At the r2SCAN+rVV10 with HSE06 band edges level, AlSb(110) (F-43m) with a Pt(111) (Fm-3m) overlayer, fit 2 (remark: this method failed a lab check: a barrier's change between two metals on one substrate) shows a φBn of 0.737 eV and a φBp of 0.817 eV. Measurements on Pt on AlSb find a Schottky barrier for holes of 0.58 eV (p-type).

At the r2SCAN+rVV10 with HSE06 band edges level, an Al(111) coating on Al2O3(01−12) (corundum structure) shows a φBn of 3.14 eV. In experiments on Al on Al2O3, the Schottky barrier for electrons is 1.92 eV (film, higher-barrier interface of thin Al-Al2O3-Al sandwich, corrected for Schottky lowering, internal photoemission).

At the r2SCAN+rVV10 with HSE06 band edges level, the Zn(0001)–ML MoSe2 interface (remark: this method failed a lab check: a barrier's change between two contacts, against spectra) shows a φBn of 0.610 eV and a φBp of 1.19 eV.

At the r2SCAN+rVV10 with HSE06 band edges level, P63/mmc Co(0001) on P63/mmc InGaO3(0001) (remark: this method failed a lab check: a barrier's change between two metals on one substrate) shows a φBn of 1.08 eV and a φBp of 2.22 eV.

According to r2SCAN+rVV10 with HSE06 band edges, SrIn2O4(001) (Pnma) with an IrO2(110) (P42/mnm) overlayer (remark: this method failed a lab check: a barrier's change between two metals on one substrate) has a φBn of 1.17 eV and a φBp of 2.32 eV.

According to r2SCAN with HSE06 band edges, CoSi2/BP(001) (remark: this method failed a lab check: a barrier's change between two contacts on one III–V crystal; this method failed a lab check: a barrier's change between two nitrides or other such compounds on Si or Ge) has a φBn of 1.05 eV and a φBp of 0.900 eV.

At the r2SCAN+rVV10 with HSE06 band edges level, MgO(100) (Fm-3m) with a Pt(100) (Fm-3m) overlayer, fit 2 (remark: this method failed a lab check: a barrier's change between two metals on one substrate) shows a φBn of 4.21 eV and a φBp of 2.48 eV.

According to r2SCAN+rVV10 with HSE06 band edges, BaZrO3(100) (Pm-3m) with a FeAl3Si2(001) (Pbcn) overlayer (remark: this method failed a lab check: a barrier's change between two metals on one substrate) has a φBn of 0.297 eV and a φBp of 4.38 eV.

According to r2SCAN+rVV10 with HSE06 band edges, CaF2(111) (Fm-3m) with a Sc2C(0001) (P-3m1) overlayer (remark: this method failed a lab check: a barrier's change between two metals on one substrate) has a φBn of 1.53 eV and a φBp of 7.97 eV.

At the r2SCAN with HSE06 band edges level, VGe2/Si(110) shows a φBn of 0.333 eV and a φBp of 0.786 eV.

According to r2SCAN+rVV10 with HSE06 band edges, BAs(111)A (F-43m) with a Cu(111) (Fm-3m) overlayer, fit 2 (remark: this method failed a lab check: a barrier's change between two metals on one substrate) has a φBn of 1.09 eV and a φBp of 0.660 eV.

At the r2SCAN+rVV10 with HSE06 band edges level, CsCl(110) (Pm-3m) with an Ag(110) (Fm-3m) overlayer (remark: this method failed a lab check: a barrier's change between two metals on one substrate) shows a φBn of 2.80 eV and a φBp of 3.79 eV.

At the r2SCAN+rVV10 with HSE06 band edges level, InGaP2(001) (P-4m2) [zincblende (100)] with an YSi2(10-10) (P6/mmm) overlayer (remark: this method failed a lab check: a barrier's change between two metals on one substrate) shows a φBn of 0.406 eV and a φBp of 1.37 eV.

At the r2SCAN with HSE06 band edges level, Pb/In2AsP(110) (remark: this method failed a lab check: a barrier's change between two contacts on one III–V crystal; this method failed a lab check: a barrier's change between two nitrides or other such compounds on Si or Ge) shows a φBn of 0.156 eV and a φBp of 0.595 eV.

According to r2SCAN+rVV10 with HSE06 band edges, ScF3(110) (Pm-3m) with a SrSn2As2(0001) (R-3m) overlayer (remark: this method failed a lab check: a barrier's change between two metals on one substrate) has a φBn of 0.913 eV and a φBp of 7.88 eV.

According to r2SCAN+rVV10 with HSE06 band edges, Fm-3m Al(100) on Pnnm PtO2(110) (remark: this method failed a lab check: a barrier's change between two metals on one substrate) has a φBn of 1.04 eV and a φBp of 1.07 eV.

According to r2SCAN+rVV10 with HSE06 band edges, NaI(110) (Fm-3m) with a PdSi(101) (Pnma) overlayer, fit 2 (remark: this method failed a lab check: a barrier's change between two metals on one substrate) has a φBn of 2.10 eV and a φBp of 2.37 eV.

At the r2SCAN+rVV10 with HSE06 band edges level, KI(100) (Fm-3m) with a RuAl(110) (Pm-3m) overlayer (remark: this method failed a lab check: a barrier's change between two metals on one substrate) shows a φBn of 1.51 eV and a φBp of 3.20 eV.

At the r2SCAN with HSE06 band edges level, Pb/Cd2SeTe(001) (remark: this method failed a lab check: a barrier's change between two contacts on one III–V crystal; this method failed a lab check: a barrier's change between two nitrides or other such compounds on Si or Ge) shows a φBn of -0.0548 eV and a φBp of 1.15 eV.

At the r2SCAN+rVV10 with HSE06 band edges level, Ir(001) on Al2O3(11−20) (corundum structure) shows a φBn of 3.77 eV.

At the r2SCAN with HSE06 band edges level, Sb/CdS(0001) (remark: this method failed a lab check: a barrier's change between two contacts on one III–V crystal; this method failed a lab check: a barrier's change between two nitrides or other such compounds on Si or Ge) shows a φBn of -0.521 eV and a φBp of 2.68 eV.

At the r2SCAN+rVV10 with HSE06 band edges level, Ta(110) on HfO2(001) (baddeleyite structure) shows a φBn of 1.39 eV.

According to r2SCAN+rVV10 with HSE06 band edges, Fm-3m YP(100) on P63mc InN(10-10) (remark: this method failed a lab check: a barrier's change between two metals on one substrate) has a φBn of -0.569 eV and a φBp of 1.25 eV.

At the r2SCAN+rVV10 with HSE06 band edges level, a Cd(0001) coating on Al2O3(100) (β-gallia structure) shows a φBn of 2.43 eV.